Simulation summary

1. AgP2VS6, ultrathin sheet: DFT (LDA) (remark: not the ground state) WF 5.65 eV
2. La3Au2As4, (010)-oriented slab, film thickness ~8 Å, plane indexed on the ordered lattice, Sb replacing the outermost As atoms: DFT-PBEsol WF 4.17 eV
3. Pd3In2Sb, (110)-oriented slab, slab thickness of about 12 Å, surface indexed in the ordered cell: hybrid DFT (HSE06) WF 4.45 eV
4. Sr2PtIn6 [P-3m1], (10-10)-oriented surface, 5.7 Å thin film: HSEsol WF 2.87 eV
5. PtNi5 [P4/mmm], (110)-oriented surface, 10.9 Å thin film: DFT-PBEsol WF 5.23 eV
6. Fe4Co3 [R-3m], (0001)-oriented surface, 17.0 Å thin film: r²SCAN+rVV10 WF 4.06 eV
7. FeCo5Ni2 [I4/mmm], (100)-oriented surface, 8.7 Å thin film: hybrid DFT (HSE06) (remark: doubtful: the cells may be in different spin or electronic states, so their differences needn't come from the stated change) WF 4.16 eV
8. NbRh3 [Pm-3m], (111) surface, 4.4 Å film: r²SCAN+SOC WF 4.83 eV
9. IrRhGe4 [I41/amd], (110) surface, 4.2 Å film: hybrid DFT (HSE06) WF 4.78 eV
10. SrPtPdO6 [P312], (11-20)-oriented surface, 10.4 Å thin film: DFT-PBEsol WF 6.31 eV
11. cobalt, (0001)-oriented slab, about 10 Å thick, with rhodium in place of the outermost cobalt: DFT-PBEsol WF 5.37 eV
12. Zr3Ti3GeSi2 [P-62m], (10-10)-oriented surface, 18.2 Å thin film: MGGAC WF 3.73 eV